First-principles data

Within r2SCAN, a Si-on-N substitution (next to 1 Al, 4 Sc and 1 Y) in yttrium scandium aluminum nitride (YSc2AlN4) in Cmmm (sublattice concentration 1/16) is found to have a substitutional energy of 7.13 eV. Within r2SCAN, an Au-on-Mn substitution in orthorhombic MnAl6 (sublattice concentration 1/4) is found to have a substitutional energy of 0.66 eV. Within r2SCAN, an In-on-Ga substitution in Ga-Al compound GaAl5 in P-6m2 (sublattice concentration 1/4) is found to have a substitutional energy of 0.51 eV. Within PBEsol, a Zr-on-Ti substitution in Ti-Nb-Ga compound TiNb6Ga in Amm2 (sublattice concentration 1/4) is found to have a substitutional energy of 0.17 eV. Ag substituting for Hg in Mg3HgZn2Te6 in P3m1 (1 in 4) was studied in r2SCAN+rVV10 (remark: doubtful: it includes the strain energy of another functional's geometry), where its substitutional energy equals 0.57 eV. Within LDA, a Ni-on-Zn substitution in calcium zinc silicide (CaZnSi) in P63/mmc (sublattice concentration 1/8) (remark: doubtful: it includes the strain energy of another functional's geometry) is found to have a substitutional energy of 0.05 eV. Li substituting for Zn in NbIrZn in P-62m (1 in 9) was studied in PBEsol, where its substitutional energy equals 0.65 eV. A Hf-on-Zr substitution (next to 12 Zr) in Mg-Zr compound MgZr3 in P4/mmm (sublattice concentration 1/27) was studied in PET-OMat-S (machine-learned potential), where its substitutional energy equals -0.10 eV. A Pt-on-Au substitution in Au2ZnAt4 in P-42m (sublattice concentration 1/8) was studied in HSE06 (remark: doubtful: it includes the strain energy of another functional's geometry), where its substitutional energy equals 1.58 eV. Within r2SCAN+SOC, a Ti-on-Hf substitution (site 2 of 2) in hafnium tantalum vanadium carbide (Hf2Ta3VC6) in P3m1 (sublattice concentration 1/8) (remark: doubtful: it includes the strain energy of another functional's geometry) is found to have a substitutional energy of 0.11 eV. Within rVV10, a P-on-Se substitution (site 4 of 4) in ordered PtS0.25SeTe0.75 in P1 (sublattice concentration 1/8) is found to have a substitutional energy of 0.27 eV. Na substituting for Ca in CaAl2O4 in P21/m (1 in 4) was studied in HSE06 (remark: doubtful: it includes the strain energy of another functional's geometry), where its substitutional energy equals 5.73 eV. A Hf-on-Zr substitution (site 1 of 2) in ordered Zr2CTe0.5Se0.5 in P-6m2 (sublattice concentration 1/16) was studied in r2SCAN, where its substitutional energy equals 0.18 eV. Within HSE06, a Nb-on-vanadium substitution (site 2 of 2) in hafnium vanadium molybdenum oxide (HfV2MoO10) in Pmn21 (sublattice concentration 1/4) is found to have a substitutional energy of -0.60 eV. Within HSE06, a Cd-on-Ga substitution (next to 6 Ga, 1 Pd and 7 Ru) in Ru-Pd-Ga compound Ru5PdGa6 in C2/m (sublattice concentration 1/12) is found to have a substitutional energy of 2.09 eV. An Al-on-Ge substitution (site 1 of 3) in scandium platinum iridium germanide (Sc2Pt3IrGe4) in C222 (sublattice concentration 1/12) was studied in PBEsol, where its substitutional energy equals -0.87 eV. Within r2SCAN, a B-on-O substitution in zirconium oxide (Zr3O) in R-3c (sublattice concentration 1/8) is found to have a substitutional energy of 5.60 eV. Within r2SCAN, a Pb-on-Nb substitution (7-fold site) in niobium selenide (Nb5Se4) in I4/m (sublattice concentration 1/15) is found to have a substitutional energy of 3.21 eV. Within PBEsol, Au substituting for Ru (next to 6 Ru and 8 Ti) in ScTi2Ru3 in P4/mmm (1 in 12) (remark: doubtful) is found to have a substitutional energy of 0.56 eV. A Ta-on-Nb substitution (14-fold site) in Ti-Nb-Mo compound Ti2Nb5Mo in I4/mmm (sublattice concentration 1/20) was studied in SevenNet-l3i5 (machine-learned potential), where its substitutional energy equals 0.00 eV. Within PET-OMat-S (machine-learned potential), a Cu-on-Ag substitution in AgP3O8 in C2/m (sublattice concentration 1/4) is found to have a substitutional energy of 0.20 eV. A Mn-on-Ni substitution in bismuth nickel fluoride (BiNiF6) in R-3 (sublattice concentration 1/4) was studied in r2SCAN, where its substitutional energy equals -4.24 eV. A Tl-on-In substitution in Rh-In compound Rh3In in I4/mmm (sublattice concentration 1/8) was studied in PBEsol, where its substitutional energy equals 1.15 eV. Within MACE-MPA-0 (machine-learned potential), O substituting for B in Pd5Cu5B2 in F-43m (1 in 4) is found to have a substitutional energy of 0.35 eV.